Calculated properties

Crystal & Symmetry & Theory & Remark & Enthalpy of mixing ΔH$_{mix}$ from the R$\bar{3}$m end members Li$_4$ZnN$_2$ and Li$_4$CdN$_2$ [meV per atom] \\
\hline
Li8ZnCdN4 & P2/m & vdW-DF-C09 & doubtful: it includes the strain energy of another functional's geometry & 7.799 \\